formula, space group, case, theory, volume [Å³ per atom]
Zr₂P₂O, C2/m, -1% biaxial strain in the (100) plane, PET-MAD-S 1.6 (machine-learned potential), 18.6
Nb₅In, P6̄2m, -, HSE06, 18.7